Simulation summary

r2SCAN+rVV10 gives Sr2MgP2 (Ibam, orthorhombic) a shear modulus μ of 25.7 GPa, an elastic modulus of 65.9 GPa, a Poisson coefficient of 0.28, a calculated density of 3.30 g/cm3, a bulk modulus under hydrostatic loading of 50.1 GPa and a universal anisotropy factor A_U of 0.90.

DFT (r2SCAN) gives MnCu5Al6 (Immm) a shear modulus μ of 62.0 GPa, an elastic modulus of 160 GPa, a Poisson coefficient of 0.29, a calculated density of 5.72 g/cm3, a bulk modulus under hydrostatic loading of 129 GPa and a universal anisotropy factor A_U of 2.9.

DFT (r2SCAN) predicts that FeIr3 (Pm-3m, cubic) has a shear modulus μ of 162 GPa, an elastic modulus of 414 GPa, a Poisson coefficient of 0.28, a calculated density of 19.1 g/cm3, a bulk modulus under hydrostatic loading of 307 GPa and a universal anisotropy factor A_U of 0.65. Experimentally, it has a density of 19.3 g/cm³ (chengdeite, X-ray density).

DFT (r2SCAN) predicts that Ti3Pd3Ge2Si (P-62m, hexagonal) has a shear modulus μ of 76.5 GPa, an elastic modulus of 199 GPa, a Poisson coefficient of 0.30, a calculated density of 7.71 g/cm3, a bulk modulus under hydrostatic loading of 168 GPa and a universal anisotropy factor A_U of 0.25.